First-principles data

Compound  Symmetry  System  Method  Remark  Result  expt.
MnFe3  P4/mmm, No. 123  -  r2SCAN  doubtful: the cell isn't fully relaxed  average volume per atom 11.5 Å³/atom  -
MoZrN2  P4/mmm, No. 123  in the unit cell of HfZrN2  revPBE  -  DOS within ~0.2 eV of E_F 0.752 states/eV per atom; average v_F 4.531 10⁵ m/s  -
CdZn3Se4  Cm, No. 8  under 12 GPa pressure  PBE  -  lattice parameter along the a axis 14.56 Å; b lattice parameter 3.889 Å; c lattice constant 6.754 Å; D_calc 6.069 g/cm^3; average nearest-neighbor distance 2.381 Å  -
Rb2PtS2  Immm, No. 71  -3.6% uniaxial strain parallel to [100]  HSE06@PBE  -  calculated E_gap 2.37 eV  -
CdMgGa4O8  F-43m, No. 216  +2% equibiaxial strain in (001)  HSE06@PBE  -  calculated E_g (direct) 3.686 eV  -
Cr3TiN  R-3m, No. 166  -  LDA  -  DOS within ~0.4 eV of E_F 1.349 states/eV per atom; largest local magnetic moment (spin contribution) 0.007 Bohr magnetons  -
K2PbO2  Immm, No. 71  -  MACE-MPA-0 (machine-learned potential)  -  average volume per atom 23.4 Å³/atom  -
ReO3-type AlF3  -  -1% equibiaxial strain in (001)  HSE06@PBE  -  calculated E_g (direct) 11.06 eV  unstrained AlF3 (R-3c): band gap 11.0 eV (approximate value)
In4GaP4As  Imm2, No. 44  -  LDA  -  direction-averaged hole mass m_h (harmonic mean) 0.086 mₑ; G_VRH 35.31 GPa; Young's modulus (Voigt–Reuss–Hill average) 90.91 GPa; ν_VRH 0.287; Vickers hardness predicted by an empirical model 5.332 GPa  -
CuTl5Se8  P-42m  -  PBE0  -  calculated E_g (direct) 0.834 eV  -
ScAlZrO5  Amm2, No. 38  under 6 GPa pressure  MS2  doubtful  direction-averaged hole mass m_h (harmonic mean) 1.658 mₑ  -
NaBiS2  R-3m, No. 166  -  r2SCAN  -  average volume per atom 23.9 Å³/atom  -